First-principles data

H-covered Si(001)-2×1, strained by −3.0% in its plane, reaction H* + H* → H2(g) (recombinative desorption) at neighbouring atoms of two dimers in one row (Si-H and Si-H), 2.22 nm² cell
functional: transition-state theory on RPBE//r²SCAN+rVV10
remark: r2SCAN+rVV10 missed its lab check on barriers
decadic logarithm of the kinetic constant for passing over the barrier, k in s⁻¹, at 400 °C: -1.5
decadic logarithm of the kinetic constant for passing over the barrier, k in s⁻¹, at 600 °C: 2.2
decadic logarithm of the kinetic constant for passing over the barrier, k in s⁻¹, at 800 °C: 4.5
decadic logarithm of the kinetic constant for passing over the barrier, k in s⁻¹, at 1000 °C: 6.1

α-cristobalite SiO2 cut along the (101) plane and hydroxylated to 4.9 Q³ Si–OH groups per nm², etch step (*O)3ZrF + HCl(g) → (*O)2ZrClF···*OH (HCl adding across the Zr-O back bond; Zr in place of the reacting Si atom), 1.63 nm² supercell
functional: transition-state theory on HSE06-D3(BJ)//r²SCAN+rVV10
remark: r2SCAN+rVV10 missed its lab check on barriers; a lower adsorbed state, with the proton already passed, may exist
base-10 logarithm of the first-order rate constant in s⁻¹ for reaction of the adsorbed reactant at 25 °C: 8.3
base-10 logarithm of the first-order rate constant in s⁻¹ for reaction of the adsorbed reactant at 250 °C: 9.9
base-10 logarithm of the first-order rate constant in s⁻¹ for reaction of the adsorbed reactant at 600 °C: 10.7